Calculated properties

When monoclinic Ga₂LaZn₄ [P2/m, monoclinic] is calculated with GGA-PBEsol, the density of states within about 0.4 eV of the Fermi level is 0.314 states/eV per atom. We ran r²SCAN on the Pt_Co defect in rhombohedral Ag₂Al₂Co [R3m, rhombohedral] (1 out of 7) and found that its density of states within about 0.4 eV of the Fermi level is 0.381 states/eV per atom, its spin polarisation near the Fermi level is -17.13 %, its net spin moment of the cell is 10.24 μB and its largest spin moment on one atom is 1.764 μB. We ran r2SCAN+rVV10 on the Zr_Ti defect (8-fold site) in tetragonal Ru₃Ti₄W [P4/mmm, tetragonal] (1 out of 16) and found that its density of states within about 0.4 eV of the Fermi level is 0.520 states/eV per atom. We ran r²SCAN on tetragonal LaRh₄Si₄Y [P4/mmm, tetragonal] and found that its density of states within about 0.4 eV of the Fermi level is 0.445 states/eV per atom. We ran rev-vdW-DF2 on tetragonal AgAl₄ [I4/m, tetragonal] and found that its density of states within about 0.4 eV of the Fermi level is 0.369 states/eV per atom. When the neutral Vac_Ag defect (site 2 of 7) in orthorhombic Ag₁₄AuBi [Amm2, orthorhombic] (supercell of 32 atoms) is calculated with r²SCAN, the density of states within about 0.4 eV of the Fermi level is 0.289 states/eV per atom. We ran HSE on the Cd_Zr defect in β-zirconium monosilicide [Cmcm, orthorhombic] (25% Cd doping) and found that its density of states within about 0.4 eV of the Fermi level is 0.363 states/eV per atom. When rhombohedral CaO₈Ti₄ [R3̄m, rhombohedral] is calculated with LDA, the density of states within about 0.4 eV of the Fermi level is 0.520 states/eV per atom. When the Zn_Cu defect (4-fold site) in orthorhombic As₄AuCu₃La₂ [C222, orthorhombic] (1 out of 9) is calculated with r²SCAN, the density of states within about 0.4 eV of the Fermi level is 0.239 states/eV per atom. We ran LAK on La4Pd3Rh [Cm] and found that its density of states within about 0.4 eV of the Fermi level is 0.662 states/eV per atom. We ran GGA-PBEsol on pyrite-type FeTe2 [Pa-3] and found that its density of states within about 0.4 eV of the Fermi level is 0.977 states/eV per atom. We ran r2SCAN+rVV10 on orthorhombic In₅NiPd₆ [Immm, orthorhombic] and found that its density of states within about 0.4 eV of the Fermi level is 0.490 states/eV per atom.